First-principles data

With r²SCAN, we obtain for hydrogen interstitial (H_i) in low-density amorphous InGaZnO₄, density 5.53 g/cc (q = -1, H–Zn = 1.63 Å, H–In = 1.98 Å, nearest O at 2.49 Å from H) (remark: a learned potential made the glass; this method's wavenumbers just missed their lab check) a harmonic ν_max of H of 1517 cm^-1 and a Bader atomic charge of H of -0.41 e.